Within r2SCAN, GaNa$_{2}$S$_{4}$Tl in I-4 is found to have a theoretical least direct gap of 2.07 eV.